Calculated properties

[r2SCAN] Ga7Zn5Ca in #44: C_abs/V of a small sphere in water (400–700 nm) = 5.2 μm²/μm³, C_abs/V of a small sphere in water (700–1350 nm) = 1.4 μm²/μm³
[r2SCAN] Rb2PbO6H6 in #148: modulus of the hydrogen nuclear quadrupole coupling e²Qq/h = 0.256 MHz, highest H NQR frequency = 0.195 MHz
[r2SCAN] ZrPtSi2 in Cmcm: volume per atom = 16.4 Å3/atom
[r2SCAN] GaCu2Pt3 in #65: distance between the nearest platinum and gallium atoms = 2.59 Å, distance between the nearest platinum and copper atoms = 2.61 Å